Crystal	Symmetry	Theory	Heat of formation [eV per atom]
Nb6AlSn	Pm-3	HSE	-0.26
tetragonal AgCo3Al4	#123	GGA-PBEsol	-0.49